First-principles data

InAs, B atom occupying an As lattice site (B_As), q = -2, without phonon-carrier scattering | HSE06 (partly with r2SCAN force constants) + T-matrix and Boltzmann transport (remark: the same calculation in r2SCAN missed its lab check on dopants that give free carriers; the defect's scattering is probably a little low) | critical defect density nc for a 10% loss of lattice thermal conductivity (LTC) at 300 K: 2.9e+19 per cm³ | critical defect density nc for a 50% loss of lattice thermal conductivity (LTC) at 300 K: 4.9e+20 per cm³
MgO, P atom occupying an O lattice site (P_O), q = -1, without phonon-carrier scattering | r2SCAN + T-matrix and Boltzmann transport (remark: this method missed its lab check on dopants that give free carriers; the defect's scattering is probably a little low) | critical defect density nc for a 10% loss of lattice thermal conductivity (LTC) at 300 K: 2.1e+19 per cm³ | critical defect density nc for a 50% loss of lattice thermal conductivity (LTC) at 300 K: 3.9e+20 per cm³
AlN, Ba atom occupying an Al lattice site (Ba_Al), defects of charge -1, no scattering by free electrons or holes, mean over crystal directions | HSE06 (partly with r2SCAN force constants) + T-matrix and Boltzmann transport (remark: the same calculation in r2SCAN missed its lab check on dopants that give free carriers; the defect's scattering is probably a little low; from a small supercell, whose images affect the defect strongly) | critical defect density nc for a 10% loss of lattice thermal conductivity (LTC) at 300 K: 1.5e+18 per cm³ | critical defect density nc for a 50% loss of lattice thermal conductivity (LTC) at 300 K: 3.1e+19 per cm³
Si, substitutional Ti atom (Ti_Si), charge-neutral | PBEsol (partly with r2SCAN force constants) + T-matrix and Boltzmann transport (remark: the same calculation in r2SCAN missed its lab check; from a small supercell, whose images affect the defect strongly) | critical defect density nc for a 10% loss of lattice thermal conductivity (LTC) at 300 K: 2.7e+18 per cm³ | critical defect density nc for a 50% loss of lattice thermal conductivity (LTC) at 300 K: 6.5e+19 per cm³
C (space group Fd-3m), interstitial Fe, neutral, 2 unpaired electrons | PBEsol (partly with r2SCAN force constants) + T-matrix and Boltzmann transport (remark: the same calculation in r2SCAN missed its lab check; leaves out scattering by the defect's spin or reorientation; from a small supercell, whose images affect the defect strongly) | critical defect density nc for a 10% loss of lattice thermal conductivity (LTC) at 300 K: 9e+17 per cm³ | critical defect density nc for a 50% loss of lattice thermal conductivity (LTC) at 300 K: 1.2e+19 per cm³
4H-SiC, V_Si, polytype 4H, cubic (k) Si site, charge state +2, direction-averaged, carrier scattering of phonons omitted | HSE06 (partly with r2SCAN force constants) + T-matrix and Boltzmann transport (remark: the same calculation in r2SCAN missed its lab check on dopants that give free carriers; the defect's scattering is probably a little low; the change in the bonds probably reaches beyond the atoms calculated; rough, as its electronic state depends on the k-points; a lower structure may have been missed; this charge state may not be the stable one) | critical defect density nc for a 10% loss of lattice thermal conductivity (LTC) at 300 K: 2.1e+18 per cm³ | critical defect density nc for a 50% loss of lattice thermal conductivity (LTC) at 300 K: 2.8e+19 per cm³
GaN, W atom occupying a Ga lattice site (W_Ga), defects of charge +3, no scattering by free electrons or holes, mean over crystal directions | r2SCAN + T-matrix and Boltzmann transport (remark: this method missed its lab check on dopants that give free carriers; the defect's scattering is probably a little low) | critical defect density nc for a 10% loss of lattice thermal conductivity (LTC) at 300 K: 3e+18 per cm³ | critical defect density nc for a 50% loss of lattice thermal conductivity (LTC) at 300 K: 4.5e+19 per cm³
β-Ga2O3, N atom occupying an O lattice site (N_O), defect of charge -1 on the threefold O site shared by two Ga-centered tetrahedra, ignoring phonon scattering by free carriers, mean over all directions | PBEsol (partly with r2SCAN force constants) + T-matrix and Boltzmann transport (remark: the same calculation in r2SCAN missed its lab check on dopants that give free carriers; the defect's scattering is probably a little low) | critical defect density nc for a 10% loss of lattice thermal conductivity (LTC) at 300 K: 3.6e+20 per cm³
ZnInGaO4 (space group R3m, No. 160), Hf atom occupying a Ga lattice site (Hf_Ga), ordered cell, q = +1, no phonon-electron scattering, isotropic average | PBEsol (partly with r2SCAN force constants) + T-matrix and Boltzmann transport (remark: the same calculation in r2SCAN missed its lab check on dopants that give free carriers; the defect's scattering is probably a little low; the real, disordered material conducts heat much less well) | critical defect density nc for a 10% loss of lattice thermal conductivity (LTC) at 300 K: 6e+19 per cm³
cubic BN, C atom occupying a B lattice site (C_B), -1 charge state, C displaced from the lattice site on relaxation, without phonon–carrier scattering | r2SCAN + T-matrix and Boltzmann transport (remark: this method missed its lab check on dopants that give free carriers; the defect's scattering is probably a little low) | critical defect density nc for a 10% loss of lattice thermal conductivity (LTC) at 300 K: 9.9e+18 per cm³ | critical defect density nc for a 50% loss of lattice thermal conductivity (LTC) at 300 K: 1.5e+20 per cm³
wurtzite ZnO (space group P63mc), As on O's site, neutral, 1 unpaired electron, averaged over directions | PBEsol (partly with r2SCAN force constants) + T-matrix and Boltzmann transport (remark: the same calculation in r2SCAN missed its lab check; leaves out scattering by the defect's spin or reorientation; sensitive to a small gap between the defect's levels) | critical defect density nc for a 10% loss of lattice thermal conductivity (LTC) at 300 K: 5.1e+18 per cm³ | critical defect density nc for a 50% loss of lattice thermal conductivity (LTC) at 300 K: 1e+20 per cm³
cubic BAs (space group F-43m), H on As's site, charge -1, 1 unpaired electron, H relaxed off the site, no free-carrier scattering | HSE06 (partly with r2SCAN force constants) + T-matrix and Boltzmann transport (remark: the same calculation in r2SCAN missed its lab check on dopants that give free carriers; leaves out scattering by the defect's spin or reorientation) | critical defect density nc for a 10% loss of lattice thermal conductivity (LTC) at 300 K: 2.9e+17 per cm³ | critical defect density nc for a 50% loss of lattice thermal conductivity (LTC) at 300 K: 2.9e+18 per cm³
zinc-blende BP (space group F-43m), O on P's site, charge +1, no free-carrier scattering | HSE06 (partly with r2SCAN force constants) + T-matrix and Boltzmann transport (remark: the same calculation in r2SCAN missed its lab check on dopants that give free carriers) | critical defect density nc for a 10% loss of lattice thermal conductivity (LTC) at 300 K: 5e+18 per cm³ | critical defect density nc for a 50% loss of lattice thermal conductivity (LTC) at 300 K: 6.6e+19 per cm³
alpha-Al2O3, As atom occupying an Al lattice site (As_Al), defect charge -2, with off-site relaxation of As, no phonon scattering by electrons or holes, mean over crystal directions | r2SCAN + T-matrix and Boltzmann transport (remark: this method missed its lab check on dopants that give free carriers; the defect's scattering is probably a little low) | critical defect density nc for a 10% loss of lattice thermal conductivity (LTC) at 300 K: 1.5e+19 per cm³ | critical defect density nc for a 50% loss of lattice thermal conductivity (LTC) at 300 K: 2.4e+20 per cm³
rutile SnO2 (space group P42/mnm, No. 136), H atom occupying an O lattice site (H_O), defects of charge +1, no scattering by free electrons or holes, mean over crystal directions | PBEsol (partly with r2SCAN force constants) + T-matrix and Boltzmann transport (remark: the same calculation in r2SCAN missed its lab check on dopants that give free carriers; the defect's scattering is probably a little low; rough, as a distortion around the defect is nearly unstable) | critical defect density nc for a 10% loss of lattice thermal conductivity (LTC) at 300 K: 1.8e+19 per cm³ | critical defect density nc for a 50% loss of lattice thermal conductivity (LTC) at 300 K: 2.9e+20 per cm³
bixbyite In2O3 (space group Ia-3), Be on In's site, C2-symmetric In site, charge -1, Be relaxed off the site, no free-carrier scattering | r2SCAN + T-matrix and Boltzmann transport (remark: this method missed its lab check on dopants that give free carriers; the defect's scattering is probably a little low) | critical defect density nc for a 10% loss of lattice thermal conductivity (LTC) at 300 K: 5.5e+19 per cm³